[transition-state theory on HSE06-D3(BJ)//r2SCAN+rVV10] dehydrated amorphous SiO2 with 1.4 free OH groups per nm² and strained, exposed Si atoms, reaction HfCp(NMe2)3 → Hf(C5H5)(NMe2)2* + NMe2* (opening one of the surface's Si-O bonds; HfCp(NMe2)3 = (cyclopentadienyl)tris(dimethylamido)hafnium), 1.45 nm² cell, gas at 10 Pa (remark: r2SCAN+rVV10 missed its lab check on sticking probabilities; a lower path may exist; an unconfirmed saddle; one patch of a glass that a learned potential made; the adsorbed molecule has a nearly broken bond; the slab has a lower form; with estimated vibrations): Arrhenius activation energy of the reaction from the adsorbed state (250 °C) = 1.22 eV, log10 of the rate constant of the reaction from the adsorbed state in s⁻¹ (250 °C) = 4.9